PBEsol predicts that a substitutional aluminum impurity at the silicon site (Al_Si) in sinoite (Si2N2O) (1 of 12 replaced) (remark: doubtful) has a ΔE_sub of 1.85 eV.
PBEsol gives a substitutional nitrogen impurity at the carbon site (N_C) (3-fold site) in SnSi2CGe2 [P1] (1 of 6 replaced) a ΔE_sub of -1.60 eV.
PET-OMat-S (machine-learned potential) gives a substitutional silicon impurity at the antimony site (Si_Sb) in SnNaSb [P6_3mc] (1 of 8 replaced) a ΔE_sub of 0.96 eV.
optB88-vdW gives a substitutional arsenic impurity at the sulfur site (As_S) in PaSO [F-43m] (1 of 8 replaced) (remark: doubtful: it includes the strain energy of another functional's geometry) a ΔE_sub of 2.35 eV.
LDA gives V substituting for Hf in HfTe2 [P-3m1] (1 in 9) (remark: doubtful: it includes the strain energy of another functional's geometry) a ΔE_sub of 1.97 eV.
MACE-MPA-0 (machine-learned potential) predicts that Cl substituting for Se (site 1 of 3) in InGa3Se3S [P3m1] (1 in 12) (remark: doubtful: it includes the strain energy of another functional's geometry) has a ΔE_sub of -0.08 eV.
PBE+D3 gives Hg substituting for Al (site 2 of 2) in InGa2Al5N8 [P-42m] (1 in 10) (remark: doubtful: it includes the strain energy of another functional's geometry) a ΔE_sub of 6.75 eV.
SevenNet-0 (machine-learned potential) gives a substitutional indium impurity at the zinc site (In_Zn) in ZnMg2O3 [C2/c] (1 of 6 replaced) a ΔE_sub of 1.92 eV.
PET-OMAD-S (machine-learned potential) gives Sr substituting for Y (site 1 of 2) in Y2Sc2AlN5 [R3m] (1 in 6) a ΔE_sub of 3.52 eV.
r²SCAN predicts that F substituting for O (next to 3 Cd and 1 Zn) in CdZnO2 [R3m] (1 in 14) has a ΔE_sub of -1.03 eV.
PBEsol gives Fe substituting for Co in Co3Si [P63/mmc] (1 in 18) a ΔE_sub of 0.08 eV.
SevenNet-0+D3(BJ) (machine-learned potential) gives Cd substituting for In in InGaAl2O6 [R3] (1 in 4) a ΔE_sub of 2.18 eV.
SevenNet-0 (machine-learned potential) predicts that Cd substituting for Ga (site 5 of 5) in Ga5AlN6 [P3m1] (1 in 20) has a ΔE_sub of 3.25 eV.
PBEsol predicts that a substitutional sulfur impurity at the chlorine site (S_Cl) in YAgCs2Cl6 [I4/mmm] (1 of 18 replaced) has a ΔE_sub of 2.82 eV.
r²SCAN predicts that a substitutional yttrium impurity at the thorium site (Y_Th) in Ga2Th [P6/mmm] (1 of 8 replaced) has a ΔE_sub of -0.12 eV.
PBEsol gives a substitutional arsenic impurity at the tin site (As_Sn) in SnAu5 [R32] (1 of 4 replaced) (remark: doubtful) a ΔE_sub of 0.83 eV.
PBE+D3(BJ) gives a substitutional cadmium impurity at the gallium site (Cd_Ga) in beta-GaSe [P6_3/mmc] (1 of 16 replaced) (remark: doubtful) a ΔE_sub of 1.04 eV.
r²SCAN predicts that a substitutional tungsten impurity at the titanium site (W_Ti) in vacancy-ordered double perovskite TiRb2Cl6 (1 of 4 replaced) (remark: doubtful: it includes the strain energy of another functional's geometry) has a ΔE_sub of 4.28 eV.
PBEsol gives a substitutional tellurium impurity at the phosphorus site (Te_P) in Al2GaPAs2 [Cm] (1 of 6 replaced) (remark: doubtful) a ΔE_sub of 1.32 eV.
r2SCAN+D3(BJ) predicts that a substitutional chlorine impurity at the sulfur site (Cl_S) (site 1 of 4) in Mo3TaS8 [P-6m2] (1 of 24 replaced) has a ΔE_sub of -0.60 eV.
PBEsol gives a substitutional phosphorus impurity at the selenium site (P_Se) (next to 2 Mo and 1 W) in a sheet of MoW2S4Se2 (1 of 6 replaced) a ΔE_sub of 1.53 eV.
PBEsol gives a substitutional platinum impurity at the hafnium site (Pt_Hf) in a sheet of HfSe2 (1 of 12 replaced) (remark: doubtful) a ΔE_sub of 3.52 eV.
rev-vdW-DF2 predicts that In substituting for Mo (next to 6 Te) in MoSeTe [P-6m2] (1 in 8) (remark: doubtful) has a ΔE_sub of 2.52 eV.
MACE-MPA-0+D3(BJ) (machine-learned potential) gives a substitutional titanium impurity at the bismuth site (Ti_Bi) (site 1 of 2) in AlGaBi2O6 [R3] (1 of 8 replaced) a ΔE_sub of -3.01 eV.